Simulation summary

compound  space group  case  functional  remark  enthalpy of formation [eV per atom]  experimental value
W₂MoO₉  Cmmm, No. 65  -  r²SCAN  doubtful: it includes the strain energy of another functional's geometry  -2.15  -
CrNbCN  R3m, No. 160  -  r²SCAN  doubtful: it includes the strain energy of another functional's geometry  -0.68  -
Ge2SbGaTe5  P3m1  -  vdW-DF-cx  doubtful: it includes the strain energy of another functional's geometry  -0.14  -
GaSe  -  sheet  MACE-MPA-0 (machine-learned potential)  -  -0.61  -
PbAgOF  P4/nmm, No. 129  -  GGA-PBE  -  -0.96  -
AgCu₃Ni₂Sn₂  Amm2, No. 38  -  MACE-MPA-0 (machine-learned potential)  -  -0.01  -
antiperovskite Ca₃SnO  -  -  r2SCAN+rVV10  -  -1.85  -
NbMo  Pm-3m  -  PET-OMat-S (machine-learned potential)  -  -0.09  -
Ga₃Al₄As₇  R3m, No. 160  R3m-ordered, unlike-pair fraction 14%  r2SCAN+rVV10  doubtful: it includes the strain energy of another functional's geometry  -0.52  -
La2PdNiGa4  Amm2  -  LDA  doubtful: it includes the strain energy of another functional's geometry  -0.71  -
PbZrTe3  R3m  -  optB88-vdW  -  -0.75  -
Cd4SeTe3  I-42m  -  PET-MAD-S 1.6 (machine-learned potential)  -  -0.62  -
AuBiSe2  P3m1  -  GGA-PBEsol  -  0.02  -
ZrS₂  I4₁/amd, No. 141  -  MACE-MPA-0 (machine-learned potential)  -  -1.42  ZrS2 (P-3m1): formation enthalpy -135.3 kcal/mol (298 K)
La2Mg3Cd5  Amm2  -  r²SCAN  -  -0.22  -
WMo₃N₄  P-6m2, No. 187  -  GGA-PBEsol  -  -0.58  -